We ran r²SCAN on a Sb atom occupying a Si lattice site in Fe2 Si1 (P-3m1) (16.7% Sb substitution) and found that its lattice constant a is 4.049 Å, its length of lattice vector c is 4.979 Å, its average nearest-neighbor distance at the 8-coordinate dopant site is 2.589 Å and its change in average atomic volume is 11.10 %. When a two-dimensional (2D) nanosheet of Br1 H1 I1 Y1 (R3m) (3-layer slab) is calculated with r2SCAN+D3(BJ), the energy of cleavage is 0.2 J m⁻². We ran HSE06 on the (100) surface of La2FeAlO6 (I4/m) (5.4 Å film) (remark: not the ground state) and found that its ionization potential (IP) is 6.0 eV. When Ag2 O6 Te1 Zn2 (C2/m) is calculated with PBEsol, the theoretical min. direct gap is 0.694 eV. When the (0001) surface of V2Ru (P-3m1) (13.3 Å film) is calculated with HSE06, the theoretical Eg is 0.0 eV. We ran r²SCAN on Co2 Cu3 Zr3 (P31m) and found that its lattice constant a is 6.613 Å and its length of lattice vector c is 3.290 Å. When Al substituting for Ga in WRu2Ga (P4/mmm) (1 in 8) is calculated with PBEsol, the N(E) within ~0.4 eV of EF is 0.597 states/eV per atom. We ran r2SCAN+D3(BJ) on the (0 1 0) surface of As3 Ga2 In3 Sb2 (Imm2) (film 4.3 angstroms in thickness) (remark: doubtful: it includes the strain energy of another functional's geometry) and found that its surface energy is 0.5 J m⁻². When a neutral As-on-Al antisite in Al1 As4 Ga3 (Pmm2) (cell size N_atoms = 32) is calculated with PBEsol, the theoretical highest occupied to lowest unoccupied eigenvalue gap is 0.176 eV. We ran HISS on an I atom occupying a S lattice site in Ag4 O4 S1 Te1 (P213) (1 out of 4) and found that its theoretical highest occupied to lowest unoccupied eigenvalue gap is 1.284 eV, its total spin magnetic moment of the cell is 1 μ_B and its largest atomic spin magnetic moment is 0.323 μ_B. When a Cr atom occupying a Pt lattice site in Cu1 F6 Pt1 (P-1) (1 out of 6) is calculated with SOGGA11-X, the theoretical highest occupied to lowest unoccupied eigenvalue gap is 4.957 eV, the total spin magnetic moment of the cell is 8 μ_B and the largest atomic spin magnetic moment is 1.986 μ_B. When HfZr4CN4 (Imm2) is calculated with PET-OMAD-S (machine-learned potential), the arithmetic mean of the Voigt and Reuss shear moduli is 141.5 GPa, the aggregate Young's modulus Y (VRH) is 353.2 GPa, the Poisson's ratio (Voigt–Reuss–Hill average) is 0.248, the longitudinal acoustic velocity (polycrystalline average) is 7.032 km/s, the aggregate shear-wave velocity VS is 4.071 km/s and the Debye characteristic temperature from elastic data is 589.4 K. We ran TASK on the (1 0 0) surface of Nb1 Sb1 Si1 (P4/nmm) (film 5.4 angstroms in thickness) and found that its workfunction is 4.1 eV. We ran PET-OMat-S (machine-learned potential) on a Bi atom occupying a Fe lattice site in L12-ordered Fe3Pt (1 out of 24) and found that its substitution energy is 1.6 eV. We ran r²SCAN on a (110)-cut slab of Cs1 S3 Sn1 (thickness of about 7 Å, with substitution of the outermost S by Te) and found that its electron affinity is 3.2 eV. We ran LDA on As1 Bi1 Se3 (R3m) and found that its hole effective mass mh* harmonically averaged over directions is 0.288 m_e. We ran rMS-RPBEl on a Cl atom occupying a Se lattice site (next to 3 Mg and 3 Sc) in Mg1 Sc1 Se2 (P-3m1) (1 out of 18) and found that its substitution energy is 1.2 eV. When a neutral F monovacancy in Ba1 F6 Sn1 (Fm-3m) (cell size N_atoms = 32) is calculated with PBEsol, the total spin magnetic moment of the cell is 1 μ_B and the largest atomic spin magnetic moment is 0.110 μ_B. When the (11-20) surface of C1 Hf2 N3 Ta2 (P-3m1) (film 4.6 angstroms in thickness) is calculated with HSE06, the theoretical Eg is 0.0 eV. We ran HSEsol on the (001) surface of Zr6Zn5In (Immm) (19.6 Å film) and found that its theoretical Eg is 0.0 eV. When a two-dimensional (2D) nanosheet of Mo5 Se8 Te2 (Cm) (1L) is calculated with r2SCAN+D3(BJ), the E_form is -0.6 eV/atom. When the (101) surface of Hf3Ge2 (P4/mbm) (6.5 Å film) is calculated with PBEsol, the workfunction is 3.8 eV. When Hg1 S3 Se1 Zn3 (Amm2) is calculated with r²SCAN, the average electron effective mass is 0.14 m_e. We ran PBEsol on the (010) surface of Cu2V2O7 (Fdd2) (10.2 Å film) (remark: not the ground state) and found that its workfunction is 6.5 eV. When the (11-20) surface of Al1 La1 O6 W1 (P312) (film 10.1 angstroms in thickness) is calculated with LDA (remark: doubtful: it includes the strain energy of another functional's geometry), the surface energy is 1.3 J m⁻². When Ca1 Pt1 Zn3 (Cmcm) is calculated with rev-vdW-DF2, the N(E) within ~0.2 eV of EF is 0.358 states/eV per atom. We ran GW (G₀W₀@r2SCAN) on Al2 Ga2 N3 P1 (Cmm2) and found that its theoretical Eg is 1.1 eV. When H5 K1 Rb4 (R-3m) is calculated with r²SCAN, the theoretical max. energy gap near EF is 3.390 eV and the theoretical highest occupied to lowest unoccupied eigenvalue gap is 3.390 eV. We ran HSE03 on the (110) surface of Ta2S3 (P21/m) (11.4 Å film) (remark: doubtful: this k-mesh is coarse for a metal) and found that its electron affinity is 3.3 eV. We ran r²SCAN on a (10-10) film of Zr3CoNi2Al3 (about 12 Å thick (on the ordered crystal's own axes)) and found that its theoretical Eg is 0.0 eV. We ran HSE06 on the (1 1 0) surface of Hf1 N5 Ti2 Zr2 (I4mm) (film 4.4 angstroms in thickness) and found that its N(E) within ~0.2 eV of EF is 0.413 states/eV per atom. We ran PET-OMAD-S (machine-learned potential) on Ga substituting for Si (5-fold site) in Y2NbIr4Si3 (P-4m2) (1 in 12) and found that its substitution energy is 1.2 eV.